{"formula": "Ag3Zn", "sg": "P63/mmc", "xc": "PET-OMAD-S (machine-learned potential)", "remark": "doubtful: the cell and its end members may not have kept one structure", "energy of mixing from Zn and Ag in the P63/mmc structure [meV/atom]": -49.86}
{"formula": "AgZn", "sg": "C2/m", "xc": "GGA-PBEsol", "remark": "doubtful: the cell and its end members may not have kept one structure", "energy of mixing from Zn and Ag in the P63/mmc structure [meV/atom]": -69.52}